Simulation summary

We ran r²SCAN on Hf1 Nb5 (C2/m) and found that its lattice constant a is 10.38 angstrom, its b-axis lattice constant is 3.348 angstrom, its c lattice constant is 6.719 angstrom, its ρ_calc is 9.535 g/cm³, its average nearest-neighbour interatomic distance is 2.818 angstrom and its ∠(a, c) of the conventional cell is 106.5 degrees. When Cu5 Sc1 (F-43m) is calculated with r²SCAN, the lattice constant a is 6.815 angstrom, the ρ_calc is 7.613 g/cm³ and the average nearest-neighbour interatomic distance is 2.539 angstrom.